Relaxed structures from a DFT study of EtOH adsorbed on TiN(111), with a full layer of F in the places of the next N

They can include metastable forms and reference structures, such as a clean host or a free molecule. Learned potentials proposed many of the starting structures, and made any amorphous part.

A slab (C2F12H6N36O13Ti48), relaxed in r2SCAN+rVV10 with the first 48 atoms held:
117
Lattice="10.3475 0 0 -5.1737 8.9612 0 0 0 30" pbc="T T F"
O 1.725 0 5
O 6.898 0 5
O -0.862 1.494 5
O 4.311 1.494 5
O 1.725 2.987 5
O 6.898 2.987 5
O -0.862 4.481 5
O 4.311 4.481 5
O -3.449 5.974 5
O 1.725 5.974 5
O -0.862 7.468 5
O 4.311 7.468 5
Ti 3.449 0 5.95
Ti 8.623 0 5.95
Ti 0.862 1.494 5.95
Ti 6.036 1.494 5.95
Ti -1.725 2.987 5.95
Ti 3.449 2.987 5.95
Ti 0.862 4.481 5.95
Ti 6.036 4.481 5.95
Ti -1.725 5.974 5.95
Ti 3.449 5.974 5.95
Ti -4.311 7.468 5.95
Ti 0.862 7.468 5.95
N 0 0 7.17
N 5.174 0 7.17
N 2.587 1.494 7.17
N 7.761 1.494 7.17
N 0 2.987 7.17
N 5.174 2.987 7.17
N -2.587 4.481 7.17
N 2.587 4.481 7.17
N 0 5.974 7.17
N 5.174 5.974 7.17
N -2.587 7.468 7.17
N 2.587 7.468 7.17
Ti 1.725 0 8.389
Ti 6.898 0 8.389
Ti -0.862 1.494 8.389
Ti 4.311 1.494 8.389
Ti 1.725 2.987 8.389
Ti 6.898 2.987 8.389
Ti -0.862 4.481 8.389
Ti 4.311 4.481 8.389
Ti -3.449 5.974 8.389
Ti 1.725 5.974 8.389
Ti -0.862 7.468 8.389
Ti 4.311 7.468 8.389
N 3.447 0.005 9.626
N 8.623 0.001 9.616
N 0.868 1.495 9.625
N 6.038 1.498 9.635
N -1.727 2.994 9.625
N 3.449 2.988 9.617
N 0.864 4.486 9.636
N 6.043 4.482 9.625
N -1.724 5.975 9.618
N 3.447 5.98 9.625
N -4.308 7.472 9.635
N 0.868 7.468 9.625
Ti 10.334 0.014 10.871
Ti 2.595 1.509 10.872
Ti 7.779 1.488 10.87
Ti -0.007 2.974 10.867
Ti 5.159 3.001 10.87
Ti -2.578 4.498 10.876
Ti 2.605 4.475 10.872
Ti -0.015 5.988 10.875
Ti 5.166 5.961 10.867
Ti -2.567 7.461 10.873
Ti 2.596 7.483 10.871
Ti -0.008 8.947 10.869
N 9.484 1.49 12.028
N 4.308 4.479 12.028
N -0.865 7.462 12.036
N 1.731 0.01 12.113
N 4.301 1.501 12.093
N 1.736 2.981 12.095
N 6.903 2.997 12.112
N -0.874 4.489 12.099
N -3.436 5.968 12.099
N 1.73 5.985 12.115
N 4.299 7.474 12.093
N 1.736 8.956 12.094
Ti 8.651 0.051 13.177
Ti 0.798 1.521 13.179
Ti 6.024 1.473 13.171
Ti -1.67 2.943 13.178
Ti 3.479 3.038 13.177
Ti 0.85 4.458 13.174
Ti 5.969 4.505 13.176
Ti 3.504 5.932 13.18
Ti -1.694 6.024 13.197
Ti 6.021 7.447 13.168
Ti 0.801 7.496 13.181
Ti -1.669 8.923 13.178
F 7.748 4.464 14.333
F 2.59 1.5 14.354
F 7.742 1.506 14.436
F 5.194 2.978 14.437
F 2.572 4.491 14.434
F 0.044 5.968 14.42
F -2.621 7.509 14.443
F 2.593 7.475 14.353
F -5.155 8.951 14.435
F 5.183 0.024 14.484
F 0.011 3.005 14.483
F 5.19 5.998 14.486
H -1.9 3.314 16.588
H 6.617 5.022 16.629
H -2.246 6.806 16.615
O -1.863 5.935 16.757
C -2.873 5.09 17.311
C 8.082 3.726 17.53
H 7.34 3.04 17.941
H -1.427 3.79 18.224
H 7.114 5.503 18.261

A slab (C2F12H6N36O13Ti48), relaxed in r2SCAN+rVV10 with the first 48 atoms held:
117
Lattice="10.3475 0 0 -5.1737 8.9612 0 0 0 30" pbc="T T F"
O 1.725 0 5
O 6.898 0 5
O -0.862 1.494 5
O 4.311 1.494 5
O 1.725 2.987 5
O 6.898 2.987 5
O -0.862 4.481 5
O 4.311 4.481 5
O -3.449 5.974 5
O 1.725 5.974 5
O -0.862 7.468 5
O 4.311 7.468 5
Ti 3.449 0 5.95
Ti 8.623 0 5.95
Ti 0.862 1.494 5.95
Ti 6.036 1.494 5.95
Ti -1.725 2.987 5.95
Ti 3.449 2.987 5.95
Ti 0.862 4.481 5.95
Ti 6.036 4.481 5.95
Ti -1.725 5.974 5.95
Ti 3.449 5.974 5.95
Ti -4.311 7.468 5.95
Ti 0.862 7.468 5.95
N 0 0 7.17
N 5.174 0 7.17
N 2.587 1.494 7.17
N 7.761 1.494 7.17
N 0 2.987 7.17
N 5.174 2.987 7.17
N -2.587 4.481 7.17
N 2.587 4.481 7.17
N 0 5.974 7.17
N 5.174 5.974 7.17
N -2.587 7.468 7.17
N 2.587 7.468 7.17
Ti 1.725 0 8.389
Ti 6.898 0 8.389
Ti -0.862 1.494 8.389
Ti 4.311 1.494 8.389
Ti 1.725 2.987 8.389
Ti 6.898 2.987 8.389
Ti -0.862 4.481 8.389
Ti 4.311 4.481 8.389
Ti -3.449 5.974 8.389
Ti 1.725 5.974 8.389
Ti -0.862 7.468 8.389
Ti 4.311 7.468 8.389
N 3.452 0.004 9.636
N 8.629 0.001 9.625
N 0.863 1.494 9.618
N 6.034 1.499 9.624
N -1.722 2.992 9.635
N 3.455 2.988 9.625
N 0.86 4.486 9.624
N 6.036 4.481 9.617
N -1.719 5.976 9.625
N 3.452 5.979 9.635
N -4.314 7.474 9.625
N 0.862 7.468 9.617
Ti 0.01 0.014 10.872
Ti 2.573 1.507 10.873
Ti 7.753 1.481 10.868
Ti 0.018 2.982 10.872
Ti 5.183 3.001 10.872
Ti 2.578 4.468 10.866
Ti 7.747 4.494 10.872
Ti 0.009 5.989 10.873
Ti 5.192 5.97 10.873
Ti -2.595 7.455 10.868
Ti 2.573 7.481 10.871
Ti 0.019 8.957 10.871
N 1.724 2.987 12.028
N 6.897 5.971 12.03
N 1.721 8.959 12.029
N 1.712 0.005 12.098
N -0.851 1.487 12.097
N 4.318 1.505 12.114
N 6.887 2.992 12.094
N -0.856 4.491 12.115
N 4.323 4.474 12.096
N 1.712 5.98 12.093
N -0.852 7.461 12.097
N 4.319 7.478 12.117
Ti 8.555 0.024 13.176
Ti 0.895 1.549 13.175
Ti 6.09 1.451 13.181
Ti 3.385 3.012 13.182
Ti 8.609 2.968 13.171
Ti 0.916 4.439 13.181
Ti 6.069 4.529 13.179
Ti -1.791 5.999 13.184
Ti 3.433 5.953 13.169
Ti -4.253 7.419 13.183
Ti 0.892 7.517 13.178
Ti -1.737 8.942 13.172
F 0.001 0.012 14.367
F 5.157 0.011 14.432
F 2.603 1.483 14.436
F -0.018 2.996 14.433
F 5.176 2.991 14.351
F -2.565 4.467 14.434
F 0.005 5.979 14.351
F 5.15 5.978 14.421
F 2.606 7.46 14.436
F 7.776 1.513 14.482
F 2.6 4.504 14.482
F -2.57 7.495 14.476
H 5.516 8.345 16.336
H 3.904 6.573 16.592
H 8.413 0.041 16.687
O 5.608 7.684 17.029
C 4.296 7.245 17.368
C 3.339 8.397 17.593
H 2.344 8.03 17.854
H 4.412 6.655 18.279
H 8.868 0.083 18.397

A slab (C2F12H6N36O13Ti48), relaxed in r2SCAN+rVV10 with the first 48 atoms held:
117
Lattice="10.3475 0 0 -5.1737 8.9612 0 0 0 30" pbc="T T F"
O 1.725 0 5
O 6.898 0 5
O -0.862 1.494 5
O 4.311 1.494 5
O 1.725 2.987 5
O 6.898 2.987 5
O -0.862 4.481 5
O 4.311 4.481 5
O -3.449 5.974 5
O 1.725 5.974 5
O -0.862 7.468 5
O 4.311 7.468 5
Ti 3.449 0 5.95
Ti 8.623 0 5.95
Ti 0.862 1.494 5.95
Ti 6.036 1.494 5.95
Ti -1.725 2.987 5.95
Ti 3.449 2.987 5.95
Ti 0.862 4.481 5.95
Ti 6.036 4.481 5.95
Ti -1.725 5.974 5.95
Ti 3.449 5.974 5.95
Ti -4.311 7.468 5.95
Ti 0.862 7.468 5.95
N 0 0 7.17
N 5.174 0 7.17
N 2.587 1.494 7.17
N 7.761 1.494 7.17
N 0 2.987 7.17
N 5.174 2.987 7.17
N -2.587 4.481 7.17
N 2.587 4.481 7.17
N 0 5.974 7.17
N 5.174 5.974 7.17
N -2.587 7.468 7.17
N 2.587 7.468 7.17
Ti 1.725 0 8.389
Ti 6.898 0 8.389
Ti -0.862 1.494 8.389
Ti 4.311 1.494 8.389
Ti 1.725 2.987 8.389
Ti 6.898 2.987 8.389
Ti -0.862 4.481 8.389
Ti 4.311 4.481 8.389
Ti -3.449 5.974 8.389
Ti 1.725 5.974 8.389
Ti -0.862 7.468 8.389
Ti 4.311 7.468 8.389
N 3.454 0.001 9.625
N 8.626 0.005 9.636
N 0.86 1.499 9.626
N 6.036 1.494 9.616
N -1.719 2.988 9.624
N 3.451 2.991 9.636
N 0.863 4.481 9.616
N 6.034 4.488 9.626
N -1.723 5.98 9.635
N 3.456 5.976 9.625
N -4.311 7.469 9.618
N 0.86 7.474 9.625
Ti 5.182 0.016 10.871
Ti 2.579 1.479 10.869
Ti 7.746 1.508 10.871
Ti 0.007 3.002 10.873
Ti 5.192 2.982 10.871
Ti 2.573 4.494 10.87
Ti 7.754 4.467 10.866
Ti 0.019 5.968 10.87
Ti 5.182 5.991 10.874
Ti -2.602 7.481 10.876
Ti 2.579 7.455 10.867
Ti -5.154 8.954 10.875
N 6.898 2.984 12.028
N 1.721 5.971 12.027
N -3.451 8.957 12.034
N 6.885 0.007 12.094
N -0.857 1.504 12.115
N 4.323 1.488 12.093
N 1.714 2.993 12.097
N -0.85 4.471 12.09
N 4.317 4.492 12.113
N 6.886 5.984 12.102
N -0.856 7.479 12.113
N 4.325 7.461 12.099
Ti 3.386 0.03 13.181
Ti 0.917 1.449 13.185
Ti 6.062 1.546 13.177
Ti 3.439 2.966 13.171
Ti 8.559 3.015 13.18
Ti 6.091 4.436 13.178
Ti 0.889 4.532 13.176
Ti -1.731 5.948 13.167
Ti 3.381 6 13.175
Ti 0.917 7.425 13.18
Ti -4.282 7.525 13.199
Ti 3.435 8.94 13.168
F 5.157 5.962 14.346
F 5.181 0.006 14.353
F 10.302 0.032 14.434
F 7.777 1.484 14.433
F 0.002 2.996 14.353
F 5.157 3.002 14.439
F 2.606 4.473 14.433
F -0.017 5.986 14.439
F -2.531 7.453 14.41
F 2.602 1.522 14.481
F -2.576 4.504 14.486
F 2.607 7.489 14.49
H 6.152 5.372 16.645
H -1.9 6.367 16.602
H 5.086 7.467 16.625
O 6.043 7.45 16.707
C 6.42 6.208 17.305
C -2.437 6.234 17.541
H -2.109 5.298 17.995
H -2.171 7.057 18.207
H 5.888 6.068 18.254

A slab (C2F12H6N36O13Ti48), relaxed in r2SCAN+rVV10 with the first 48 atoms held:
117
Lattice="10.3475 0 0 -5.1737 8.9612 0 0 0 30" pbc="T T F"
O 1.725 0 5
O 6.898 0 5
O -0.862 1.494 5
O 4.311 1.494 5
O 1.725 2.987 5
O 6.898 2.987 5
O -0.862 4.481 5
O 4.311 4.481 5
O -3.449 5.974 5
O 1.725 5.974 5
O -0.862 7.468 5
O 4.311 7.468 5
Ti 3.449 0 5.95
Ti 8.623 0 5.95
Ti 0.862 1.494 5.95
Ti 6.036 1.494 5.95
Ti -1.725 2.987 5.95
Ti 3.449 2.987 5.95
Ti 0.862 4.481 5.95
Ti 6.036 4.481 5.95
Ti -1.725 5.974 5.95
Ti 3.449 5.974 5.95
Ti -4.311 7.468 5.95
Ti 0.862 7.468 5.95
N 0 0 7.17
N 5.174 0 7.17
N 2.587 1.494 7.17
N 7.761 1.494 7.17
N 0 2.987 7.17
N 5.174 2.987 7.17
N -2.587 4.481 7.17
N 2.587 4.481 7.17
N 0 5.974 7.17
N 5.174 5.974 7.17
N -2.587 7.468 7.17
N 2.587 7.468 7.17
Ti 1.725 0 8.389
Ti 6.898 0 8.389
Ti -0.862 1.494 8.389
Ti 4.311 1.494 8.389
Ti 1.725 2.987 8.389
Ti 6.898 2.987 8.389
Ti -0.862 4.481 8.389
Ti 4.311 4.481 8.389
Ti -3.449 5.974 8.389
Ti 1.725 5.974 8.389
Ti -0.862 7.468 8.389
Ti 4.311 7.468 8.389
N 3.455 0.001 9.625
N 8.625 0.005 9.635
N 0.86 1.499 9.625
N 6.036 1.494 9.617
N -1.719 2.988 9.624
N 3.452 2.992 9.636
N 0.863 4.481 9.617
N 6.034 4.487 9.625
N -1.722 5.979 9.635
N 3.455 5.975 9.625
N -4.311 7.468 9.617
N 0.86 7.474 9.625
Ti 5.181 0.016 10.873
Ti 2.58 1.479 10.865
Ti 7.747 1.508 10.871
Ti 0.008 3.003 10.873
Ti 5.192 2.981 10.873
Ti 2.573 4.495 10.873
Ti 7.754 4.467 10.868
Ti 0.019 5.969 10.87
Ti 5.181 5.989 10.871
Ti -2.601 7.481 10.873
Ti 2.58 7.455 10.869
Ti -5.156 8.955 10.873
N 6.898 2.985 12.031
N 1.724 5.971 12.031
N -3.451 8.958 12.031
N 6.887 0.006 12.096
N -0.857 1.504 12.114
N 4.322 1.487 12.094
N 1.714 2.994 12.096
N -0.852 4.473 12.092
N 4.317 4.491 12.114
N 6.887 5.981 12.097
N -0.858 7.479 12.114
N 4.322 7.461 12.094
Ti 3.385 0.027 13.179
Ti 0.913 1.45 13.179
Ti 6.064 1.545 13.177
Ti 3.439 2.966 13.169
Ti 8.559 3.012 13.181
Ti 6.089 4.439 13.181
Ti 0.886 4.533 13.178
Ti -1.733 5.949 13.171
Ti 3.386 6.002 13.182
Ti 0.915 7.423 13.18
Ti -4.287 7.52 13.182
Ti 3.439 8.939 13.173
F 5.177 0.007 14.352
F 10.328 0.019 14.433
F 7.778 1.483 14.432
F 0.005 2.991 14.353
F 5.152 2.999 14.437
F 2.605 4.468 14.43
F -0.019 5.988 14.438
F 5.174 5.977 14.351
F -2.565 7.453 14.419
F 2.596 1.522 14.497
F -2.575 4.502 14.479
F 2.596 7.491 14.48
H 2.28 0.793 16.483
H -1.187 8.053 16.526
H 4.551 1.546 16.672
O 2.282 0.106 17.157
C -1.537 8.675 17.361
C 4.56 0.899 17.554
H 5.59 0.567 17.708
H -1.548 8.045 18.252
H 4.253 1.492 18.417

A slab (C2F12H6N36O13Ti48), relaxed in rev-vdW-DF2 with the first 48 atoms held:
117
Lattice="10.362 0 0 -5.181 8.9737 0 0 0 30.042" pbc="T T F"
O 1.727 0 5.007
O 6.908 0 5.007
O -0.863 1.496 5.007
O 4.317 1.496 5.007
O 1.727 2.991 5.007
O 6.908 2.991 5.007
O -0.863 4.487 5.007
O 4.317 4.487 5.007
O -3.454 5.982 5.007
O 1.727 5.982 5.007
O -0.863 7.479 5.007
O 4.317 7.479 5.007
Ti 3.454 0 5.958
Ti 8.635 0 5.958
Ti 0.863 1.496 5.958
Ti 6.045 1.496 5.958
Ti -1.727 2.991 5.958
Ti 3.454 2.991 5.958
Ti 0.863 4.487 5.958
Ti 6.045 4.487 5.958
Ti -1.727 5.982 5.958
Ti 3.454 5.982 5.958
Ti -4.317 7.479 5.958
Ti 0.863 7.479 5.958
N 0 0 7.18
N 5.181 0 7.18
N 2.591 1.496 7.18
N 7.772 1.496 7.18
N 0 2.991 7.18
N 5.181 2.991 7.18
N -2.591 4.487 7.18
N 2.591 4.487 7.18
N 0 5.982 7.18
N 5.181 5.982 7.18
N -2.591 7.479 7.18
N 2.591 7.479 7.18
Ti 1.727 0 8.401
Ti 6.908 0 8.401
Ti -0.863 1.496 8.401
Ti 4.317 1.496 8.401
Ti 1.727 2.991 8.401
Ti 6.908 2.991 8.401
Ti -0.863 4.487 8.401
Ti 4.317 4.487 8.401
Ti -3.454 5.982 8.401
Ti 1.727 5.982 8.401
Ti -0.863 7.479 8.401
Ti 4.317 7.479 8.401
N 3.452 0.004 9.64
N 8.635 0 9.632
N 0.869 1.497 9.639
N 6.046 1.499 9.648
N -1.729 2.997 9.639
N 3.454 2.992 9.632
N 0.865 4.492 9.648
N 6.05 4.488 9.639
N -1.726 5.983 9.634
N 3.452 5.988 9.639
N -4.314 7.482 9.648
N 0.868 7.479 9.64
Ti 10.35 0.011 10.884
Ti 2.598 1.508 10.886
Ti 7.787 1.491 10.883
Ti -0.005 2.981 10.88
Ti 5.169 3.002 10.883
Ti -2.583 4.5 10.888
Ti 2.606 4.482 10.885
Ti -0.012 5.994 10.887
Ti 5.175 5.972 10.879
Ti -2.574 7.473 10.886
Ti 2.598 7.491 10.886
Ti -0.006 8.963 10.882
N 1.732 0.008 12.126
N 4.309 1.501 12.108
N 9.498 1.493 12.055
N 1.736 2.986 12.109
N 6.912 2.999 12.124
N -0.873 4.493 12.112
N 4.315 4.486 12.055
N -3.443 5.978 12.112
N 1.732 5.991 12.128
N -0.865 7.475 12.062
N 4.308 7.483 12.107
N 1.736 8.969 12.109
Ti 8.658 0.041 13.195
Ti 0.813 1.516 13.195
Ti 6.034 1.478 13.192
Ti -1.683 2.955 13.194
Ti 3.478 3.032 13.195
Ti 0.853 4.469 13.193
Ti 5.991 4.507 13.193
Ti 3.499 5.949 13.198
Ti -1.701 6.023 13.21
Ti 0.813 7.499 13.199
Ti 6.031 7.46 13.188
Ti -1.682 8.942 13.196
F 2.593 1.5 14.401
F 7.762 4.473 14.381
F 2.597 7.484 14.399
F 5.188 0.018 14.505
F 7.759 1.506 14.468
F 0.009 3.002 14.503
F 5.197 2.986 14.469
F 2.581 4.496 14.466
F 0.034 5.977 14.454
F 5.195 5.998 14.51
F -2.618 7.51 14.471
F -5.165 8.967 14.468
H -1.512 3.355 16.703
H 6.744 4.726 16.838
H -2.461 6.755 16.799
O -1.923 5.957 16.933
C -2.756 4.935 17.501
C -1.911 3.69 17.671
H 7.852 2.874 18.101
H -1.061 3.89 18.34
H 7.207 5.264 18.478

A slab (C2F12H6N36O13Ti48), relaxed in vdW-DF2 with the first 48 atoms held:
117
Lattice="10.6041 0 0 -5.3021 9.1834 0 0 0 30.744" pbc="T T F"
O 1.768 0 5.124
O 7.069 0 5.124
O -0.883 1.531 5.124
O 4.418 1.531 5.124
O 1.768 3.061 5.124
O 7.069 3.061 5.124
O -0.883 4.592 5.124
O 4.418 4.592 5.124
O -3.535 6.122 5.124
O 1.768 6.122 5.124
O -0.883 7.653 5.124
O 4.418 7.653 5.124
Ti 3.534 0 6.098
Ti 8.837 0 6.098
Ti 0.883 1.531 6.098
Ti 6.186 1.531 6.098
Ti -1.768 3.061 6.098
Ti 3.534 3.061 6.098
Ti 0.883 4.592 6.098
Ti 6.186 4.592 6.098
Ti -1.768 6.122 6.098
Ti 3.534 6.122 6.098
Ti -4.418 7.653 6.098
Ti 0.883 7.653 6.098
N 0 0 7.348
N 5.302 0 7.348
N 2.651 1.531 7.348
N 7.953 1.531 7.348
N 0 3.061 7.348
N 5.302 3.061 7.348
N -2.651 4.592 7.348
N 2.651 4.592 7.348
N 0 6.122 7.348
N 5.302 6.122 7.348
N -2.651 7.653 7.348
N 2.651 7.653 7.348
Ti 1.768 0 8.597
Ti 7.069 0 8.597
Ti -0.883 1.531 8.597
Ti 4.418 1.531 8.597
Ti 1.768 3.061 8.597
Ti 7.069 3.061 8.597
Ti -0.883 4.592 8.597
Ti 4.418 4.592 8.597
Ti -3.535 6.122 8.597
Ti 1.768 6.122 8.597
Ti -0.883 7.653 8.597
Ti 4.418 7.653 8.597
N 3.534 0.004 9.862
N 8.837 0.001 9.855
N 0.888 1.532 9.861
N 6.187 1.534 9.868
N -1.769 3.067 9.861
N 3.534 3.062 9.855
N 0.885 4.596 9.869
N 6.191 4.593 9.861
N -1.767 6.123 9.857
N 3.533 6.127 9.861
N -4.416 7.656 9.869
N 0.887 7.654 9.862
Ti 10.593 0.011 11.138
Ti 2.657 1.543 11.138
Ti 7.968 1.526 11.134
Ti -0.005 3.051 11.132
Ti 5.29 3.072 11.134
Ti -2.644 4.606 11.143
Ti 2.666 4.587 11.138
Ti -0.013 6.134 11.139
Ti 5.296 6.112 11.131
Ti -2.635 7.647 11.138
Ti 2.658 7.665 11.139
Ti -0.005 9.173 11.136
N 1.771 0.006 12.407
N 4.412 1.536 12.39
N 9.72 1.528 12.351
N 1.775 3.058 12.391
N 7.072 3.067 12.405
N -0.891 4.599 12.395
N 4.415 4.59 12.35
N -3.525 6.12 12.395
N 1.772 6.128 12.409
N -0.886 7.649 12.358
N 4.41 7.658 12.39
N 1.775 9.181 12.39
Ti 8.852 0.033 13.499
Ti 6.177 1.514 13.496
Ti 0.842 1.552 13.5
Ti -1.729 3.031 13.497
Ti 3.553 3.093 13.498
Ti 0.873 4.574 13.498
Ti 6.14 4.612 13.496
Ti 3.575 6.097 13.502
Ti -1.746 6.155 13.519
Ti 6.173 7.635 13.492
Ti 0.843 7.673 13.502
Ti -1.73 9.16 13.498
F 2.653 1.534 14.721
F 7.939 4.573 14.699
F 2.657 7.658 14.72
F 5.306 0.015 14.809
F 7.944 1.541 14.775
F 0.005 3.07 14.81
F 5.316 3.059 14.774
F 2.645 4.599 14.771
F 0.036 6.119 14.758
F 5.315 6.135 14.816
F -2.678 7.689 14.778
F -5.29 9.179 14.772
H -1.661 3.503 17.007
H 6.934 5.021 17.125
H -2.376 6.976 17.067
O -1.893 6.145 17.199
C -2.807 5.168 17.786
C -2.037 3.865 17.966
H 7.917 3.098 18.394
H -1.186 4.013 18.634
H -3.173 5.537 18.751
